Calculated properties

With PBEsol, we obtain for Cu2La in P6/mmm, No. 191 a lowest optical phonon frequency at Γ (imaginary shown as negative) of 127.3 cm^-1.

Calculations on MoTi3Zr3N7 in Cm, No. 8 with MACE-MPA-0 (machine-learned potential) yield a cell volume per atom of 11 Å³ per atom.

Calculations on NaK4Cl5 in R-3m, No. 166 (+2.4% equibiaxial strain in (0001), other strain components zero) with MACE-MPA-0 (machine-learned potential) yield a strain energy per atom of 4.073 meV atom⁻¹ and a mean in-plane stress σ∥ (positive = tensile) of 0.850 GPa.

With rev-vdW-DF2, we obtain for Sn3GeO4 in C2/m, No. 12 a cell volume per atom of 17 Å³ per atom.

With r2SCAN, we obtain for VTiO4 in I-4m2, No. 119 a density of states within about 0.2 eV of the Fermi energy of 0.546 states/eV per atom, a degree of spin polarisation around EF of 99.99 % and a maximum atom-resolved spin moment of 0.857 μ_B.

With MACE-MPA-0+D3(BJ) (machine-learned potential), we obtain for Pt3AlAgO8 in R3m, No. 160 (+2% equibiaxial strain in (0001)) a strain energy per atom of 7.684 meV atom⁻¹ and a mean in-plane stress σ∥ (positive = tensile) of 5.105 GPa.

Calculations on NaScF4 in P-6 (+2% biaxial strain in the (11-20) plane) with rSCAN yield a calculated smallest direct gap of 6.534 eV.

Calculations on SnGeSb8Te14 in P2/m, No. 10 with rev-vdW-DF2 yield a lattice parameter a of 7.517 Å, a cell parameter along the b axis of 4.327 Å, a unit-cell edge length c of 23.62 Å, a calculated density of 6.381 g/cc, an average distance from each atom to its closest neighbor of 3.046 Å and a cell angle beta (conventional cell) of 90.37 °.

Calculations on 3C-SiC in F-43m, No. 216 (+3% equibiaxial strain in (111)) with PBEsol yield an electron band mass of 0.30 m_0. Experiment gives unstrained SiC (zincblende, F-43m) an electron mass of 0.31 m_e.

With TPSS, we obtain for NiPdGeSi in Pmn2_1, No. 31 (+4.5% equibiaxial strain in (001), other strain components zero) a density of states within about 0.2 eV of the Fermi energy of 0.291 states/eV per atom, a strain energy per atom of 54.01 meV atom⁻¹ and a mean in-plane stress σ∥ (positive = tensile) of 12.20 GPa.

With PBEsol, we obtain for V2WMo2C5 in R-3m a calculated density of 9.253 g/cc, an average distance from each atom to its closest neighbor of 2.113 Å, a lattice parameter a of 3.003 Å, a unit-cell edge length c of 37.06 Å and an average distance from the Mo site to its 6 nearest neighbors of 2.161 Å.

With PBE, we obtain for MgCsBr3 in P6_3/mmc, No. 194 (lattice fixed to that of CsCdBr3) (remark: without LO-TO splitting) a maximum zone-center phonon frequency (no LO-TO splitting) of 285 cm^-1.

With BLYP, we obtain for Zn3Mn in Pm-3m, No. 221 (remark: not the ground state; without LO-TO splitting) a maximum zone-center phonon frequency (no LO-TO splitting) of 267 cm^-1.

Calculations on TaLuO4 in P-4m2, No. 115 (at 2.5 GPa) with PBEsol yield a calculated smallest direct gap of 2.845 eV.

With PBE, we obtain for In8As5Sb3 in Cm, No. 8 a cell volume per atom of 32 Å³ per atom.

Calculations on Al2GaInSe6 in R3, No. 146 (under uniaxial strain of +2% in the [11-20] direction) with PBE yield a cell volume per atom of 23 Å³ per atom.

Calculations on Y3InC in Pm-3m (-1.2% biaxial strain in the (110) plane) with PBEsol yield a strain energy per atom of 4.508 meV atom⁻¹ and a mean in-plane stress σ∥ (positive = tensile) of -2.423 GPa.

Calculations on PbCsBr2I in P4/mmm, No. 123 (ordered variant in Pmmm) with PBEsol yield an energy relative to the P4/mmm ordering of -0.012 meV atom⁻¹.

With PBE, we obtain for B8N7P in Cm, No. 8 (under uniaxial strain of +0.8% in the [100] direction) a lattice parameter a of 8.880 Å, a cell parameter along the b axis of 2.645 Å, a unit-cell edge length c of 9.224 Å, a calculated density of 3.357 g/cc, an average distance from each atom to its closest neighbor of 1.594 Å and a shortest B–X distance (X in the first shell) of 1.557 Å.

Calculations on CuInO in C2/c, No. 15 (at 4 GPa) with PBE+D3(BJ) yield a cell volume per atom of 17 Å³ per atom.

Calculations on Ta2RbO5 in Pmmn, No. 59 (lattice fixed to that of RbV2O5) with PBEsol yield a density of states within about 0.4 eV of the Fermi energy of 0.216 states/eV per atom.

With PBEsol, we obtain for SnAg2Li in P4_2/mmc, No. 131 a bulk modulus B of 69 GPa.

With PBE, we obtain for Rb2Cs2Cl3Br in P4mm, No. 99 (remark: doubtful) a mh* (harmonic average over directions) of 1.900 m_0.

With HSE06@PBE, we obtain for SiGe5N8 in I-4, No. 82 (+2% equibiaxial strain in (001), other strain components zero) a calculated electronic band gap of 2.9 eV.